Computed values

Compound; Case; Functional; Remark; E_a along the proposed path (from the adsorbed reactant) [eV]
HI* → H* + I* on CH₂CHCH₂-precovered Ir(111) (2.9 CH₂CHCH₂/nm²); surface cell area 1.03 nm²; rev-vdW-DF2; "this method missed its lab check on clean surfaces' barriers; an adsorbed state may be short-lived; no saddle, as the path falls straight to the products"; 0.01